Calculated properties

monoclinic Fe₂Co₅Ni₅ in C2/m, monoclinic ((010) plane strained biaxially by -0.5%) was studied in PET-OMat-S (machine-learned potential), where its E_strain equals 0.381 meV per atom and its average in-plane stress (tensile positive) equals -1.165 GPa.
Within PET-OMat-S (machine-learned potential), orthorhombic Ru₄Pt in Immm, orthorhombic is found to have an arithmetic mean of the Voigt and Reuss shear moduli of 164.0 GPa, an aggregate Young's modulus Y (VRH) of 411.4 GPa, a polycrystalline Poisson's ratio ν (Hill average) of 0.254, a speed of sound (longitudinal, polycrystalline) of 5.950 km/s, a transverse elastic wave velocity in the polycrystal of 3.415 km/s and a Debye temperature from elastic constants of 466.8 K.
Within PBEsol, rhombohedral Ta₂W₃ in R3̄m, rhombohedral is found to have a mean atomic volume of 16.3 Å3/atom.
trigonal CoCu₂ in P3̄m1, trigonal was studied in WC, where its D(E) averaged from about 0.2 eV below to about 0.2 eV above EF equals 0.775 states/eV per atom, its average Fermi velocity equals 3.997 10⁵ m/s, its spin polarization ratio near the Fermi energy equals -54.71 % and its maximum local spin moment equals 1.579 μB.
Within HSE06+D3, rhombohedral TiSnPtS₆ in R3, rhombohedral ((0001)-plane biaxial strain: +2%, cell clamped out of plane) is found to have a calculated Eg of 1.40 eV.
monoclinic LaAlCl₆ in C2, monoclinic (same cell size and shape as YAlCl₆) was studied in HSE06+D3, where its ⟨dNN⟩ equals 2.377 Å and its average nearest-neighbor distance at the 6-coordinate La site equals 2.755 Å.
Within r2SCAN, double perovskite Ba2CdWO6 in Fm-3m is found to have a lowest optical phonon frequency at Γ (imaginary shown as negative) of -82.35 cm-1.
Within r2SCAN+D3(BJ), rhombohedral CIn₄Cl₆O in R3m, rhombohedral (P = 1 GPa) is found to have a crystallographic density Dx of 3.648 g/cm³, a ⟨dNN⟩ of 2.174 Å and a d_avg (In site to first-shell neighbours) of 2.494 Å.
rhombohedral In₃Ga₂P₂Bi₃ in R3m, rhombohedral was studied in TASK, where its D(E) averaged from about 0.2 eV below to about 0.2 eV above EF equals 0.095 states/eV per atom.
Within LDA, cubic CsGa₆ in Pm3̄m, cubic is found to have a calculated Eg of 0.00 eV.
orthorhombic Mg₂HgS₂Te in Imm2, orthorhombic was studied in r2SCAN (remark: doubtful: it includes the strain energy of another functional's geometry), where its formation energy per atom equals -1.05 eV/atom.
Within PET-OMat-S (machine-learned potential), rhombohedral LiIBr₂ in R3̄m, rhombohedral is found to have a mean atomic volume of 32.5 Å3/atom.
ZrAl3-type Pd₃In in I4/mmm, tetragonal (uniaxial [001] strain of +1.5%) was studied in PET-OMat-S (machine-learned potential), where its mean atomic volume equals 16.5 Å3/atom.
Within HSE06, NbNi2Al5 in I4/mmm is found to have a mean atomic volume of 13.8 Å3/atom.
tetragonal BeHg₃S₄ in I4̄2m, tetragonal was studied in PET-OMat-S (machine-learned potential) (remark: without LO-TO splitting), where its highest-frequency Γ mode without LO–TO splitting equals 475 cm-1.
Within HSE06+D3(BJ), 1T-PtSe₂ (+1% strain along [112̄0], no Poisson relaxation) is found to have a calculated Eg of 0.00 eV. As measured, PtSe2 (1T, P-3m1) has a band gap of 0.62 eV (film, bilayer, scanning tunneling spectroscopy).
rhombohedral CdNiC₂O₆ in R3̄, rhombohedral was studied in HISS, where its directionally averaged hole effective mass (harmonic mean) equals 1.589 m_e and its maximum local spin moment equals 1.797 μB.
tetragonal MnFe₃Ni₁₂ in P4/mmm, tetragonal was studied in PET-OMat-S (machine-learned potential), where its arithmetic mean of the Voigt and Reuss shear moduli equals 94.21 GPa, its aggregate Young's modulus Y (VRH) equals 237.8 GPa, its C11 equals 241.1 GPa, its C12 equals 128.2 GPa, its C13 equals 129.6 GPa and its C33 equals 241.2 GPa.
Within r2SCAN, Nb2W5 in R-3m is found to have a D(E) averaged from about 0.2 eV below to about 0.2 eV above EF of 0.389 states/eV per atom.
rhombohedral IrCo₃Pt in R3m, rhombohedral was studied in SevenNet-l3i5 (machine-learned potential), where its arithmetic mean of the Voigt and Reuss shear moduli equals 90.40 GPa, its aggregate Young's modulus Y (VRH) equals 241.1 GPa, its C11 equals 407.2 GPa, its C12 equals 193.7 GPa, its C13 equals 135.6 GPa and its C33 equals 430.2 GPa.
Within LDA, monoclinic C₁₆H₂₄Cl₄CuN₂ in C2, monoclinic is found to have a net magnetization of 0.02 Bohr magnetons per atom.
Within LDA, CO2 in Pnma is found to have an effective mass of electrons of 0.79 m_e.
MgMnSi in P4/nmm (+1.2% uniaxial strain along [001]) was studied in PBEsol, where its average Poisson strain equals -0.263 %.
Ge2Si7C in Imm2 (+4.5% shear strain between [010] and [100]) was studied in vdW-DF2, where its E_strain equals 6.433 meV per atom and its shear stress component equals 2.291 GPa.